| crystal | case | method | shortest defect bond length d_H-Zr from a single-k-point calculation in the 96-site supercell [Å] |
|---|---|---|---|
| zircon (ZrSiO4) | interstitial hydrogen atom complexed with a vacancy on the oxygen sublattice, charge -2, C1 symmetry | HSE06 at r²SCAN's lattice | 1.865 |